Simulation summary

| Formula | Symmetry | System | Functional | Remark | Result | expt. |
|---|---|---|---|---|---|---|
| FO4Rb3 | I4/mmm | - | r2SCAN | - | density of states within about 0.2 eV of the Fermi level 1.441 states/eV per atom | - |
| YPt2Cu2 | I4/mmm | (100) surface, 7.5 Å film | HSE06 | - | density of states within about 0.2 eV of the Fermi level 0.222 states/eV per atom | - |
| RuScTa2 | Immm | (100) surface, thickness t = 9.5 Å | MGGAC | - | density of states within about 0.2 eV of the Fermi level 0.974 states/eV per atom | - |
| Au4Cu3InSn4 | C2/m | (100) surface, thickness t = 13.2 Å | r2SCAN+SOC | - | density of states within about 0.2 eV of the Fermi level 0.340 states/eV per atom | - |
| Cu4Pd4Pt | I4/mmm | (001) surface, thickness t = 3.7 Å | PBEsol | - | density of states within about 0.2 eV of the Fermi level 1.077 states/eV per atom | - |
| Hf2IrPd | Cmcm | - | r2SCAN | - | density of states within about 0.2 eV of the Fermi level 0.610 states/eV per atom | - |
| CoGeMgRu | F-43m | (110) surface, thickness t = 6.3 Å | PBEsol | - | density of states within about 0.2 eV of the Fermi level 1.104 states/eV per atom; spin polarisation near the Fermi level -36.01 %; largest spin moment on one atom 0.664 μB | - |
| AgCo2Ni | P4mm | (110) surface, thickness t = 3.7 Å | PBEsol | - | density of states within about 0.2 eV of the Fermi level 1.165 states/eV per atom; spin polarisation near the Fermi level -67.33 %; largest spin moment on one atom 1.831 μB | - |
| Au2Ga2Sn | P63/mmc | (0001) surface, 6.4 Å film | r2SCAN+SOC | doubtful | density of states within about 0.2 eV of the Fermi level 0.507 states/eV per atom | - |
| HfIrMoZr | F-43m | - | HSEsol+SOC | - | density of states within about 0.2 eV of the Fermi level 0.694 states/eV per atom; mean Fermi velocity 4.626 10⁵ m/s | - |
| ScPd2Sn | P63/mmc | (10-10) surface, 11.6 Å film | r2SCAN | doubtful | density of states within about 0.2 eV of the Fermi level 0.491 states/eV per atom | - |
| YScGa | P4/nmm | (100) surface, 12.7 Å film | LDA | - | density of states within about 0.2 eV of the Fermi level 1.601 states/eV per atom | - |
| Al2BaGe2 | I4/mmm | (101) surface, thickness t = 12.1 Å | r2SCAN | - | density of states within about 0.2 eV of the Fermi level 0.252 states/eV per atom | - |
| Co4Pt | I4/m | (110) surface, 4.0 Å film | PBEsol | - | density of states within about 0.2 eV of the Fermi level 1.365 states/eV per atom; spin polarisation near the Fermi level -69.49 %; largest spin moment on one atom 2.007 μB | - |
| AlNb2Ta | P4/mmm | (110) surface, thickness t = 4.8 Å | r2SCAN+SOC | - | density of states within about 0.2 eV of the Fermi level 1.215 states/eV per atom | - |
| S2Se2SnTi | Imm2 | (110) surface, thickness t = 5.1 Å | PBEsol | - | density of states within about 0.2 eV of the Fermi level 0.265 states/eV per atom | - |
| AuCa4N2Sn | Amm2 | (010) surface, thickness t = 7.0 Å | r2SCAN | - | density of states within about 0.2 eV of the Fermi level 0.370 states/eV per atom | - |
| westerveldite (AsFe) | - | - | LDA | not the ground state | density of states within about 0.2 eV of the Fermi level 0.819 states/eV per atom; spin polarisation near the Fermi level -64.66 %; largest spin moment on one atom 0.554 μB | ordered moment = 0.5 μB (MnP type, for Fe, double-helical spin order) |
| Pd4Te | P-42_1c | (001) surface, thickness t = 11.5 Å | vdW-DF2 | - | density of states within about 0.2 eV of the Fermi level 0.661 states/eV per atom | - |
| BaMn2Ge2 | I4/mmm | (101) surface, 7.7 Å film | r2SCAN | - | density of states within about 0.2 eV of the Fermi level 0.392 states/eV per atom; spin polarisation near the Fermi level 32.93 %; largest spin moment on one atom 3.265 μB | - |
| Ga2IrSc | - | slab cut parallel to the (110) plane, thickness: approx. 8 Å, indexing: ordered cell, substitution: Y for outermost Sc | PBEsol | - | density of states within about 0.2 eV of the Fermi level 0.567 states/eV per atom | - |
| Fe4NiPt | - | slab cut parallel to the (110) plane, thickness t ≈ 8 Å (ordered-cell indices) | HSE06 | - | density of states within about 0.2 eV of the Fermi level 0.354 states/eV per atom; spin polarisation near the Fermi level -50.40 %; largest spin moment on one atom 3.387 μB | - |
| GePtYb | Pnma | (010) surface, thickness t = 6.5 Å | r2SCAN+D3(BJ)-ATM | - | density of states within about 0.2 eV of the Fermi level 2.075 states/eV per atom | - |
| Ba5Sr4 | I4/mmm | (100) surface, thickness t = 21.5 Å | HISS | - | density of states within about 0.2 eV of the Fermi level 1.198 states/eV per atom | - |
| Co2FeNi | R3m | (11-20) surface, thickness t = 3.7 Å | BLYP | - | density of states within about 0.2 eV of the Fermi level 1.303 states/eV per atom; spin polarisation near the Fermi level -76.08 %; largest spin moment on one atom 3.000 μB | - |
| BBe4 | P4/nmm | - | BEEF-vdW | - | density of states within about 0.2 eV of the Fermi level 0.090 states/eV per atom | - |
| La2Cu2O5 | Pbam | (100) surface, 5.4 Å film | PBEsol | - | density of states within about 0.2 eV of the Fermi level 0.506 states/eV per atom | - |
| Fe | P6/mmm | (11-20) surface, thickness t = 3.8 Å | MGGAC | - | density of states within about 0.2 eV of the Fermi level 1.013 states/eV per atom; spin polarisation near the Fermi level -72.48 %; largest spin moment on one atom 3.002 μB | - |
| InRuZr | Cmcm | (110) surface, thickness t = 8.1 Å | HSE06 | - | density of states within about 0.2 eV of the Fermi level 0.435 states/eV per atom | - |
| Cu5In | Cmmm | - | r2SCAN+SOC | - | density of states within about 0.2 eV of the Fermi level 0.304 states/eV per atom | - |
| Al2Au8Y | C2/m | (110) surface, thickness t = 8.1 Å | SG4 | - | density of states within about 0.2 eV of the Fermi level 0.339 states/eV per atom | - |
| Cu8Ga6Ni | R-3 | (0001) surface, thickness t = 9.9 Å | HSE06 | - | density of states within about 0.2 eV of the Fermi level 0.256 states/eV per atom | - |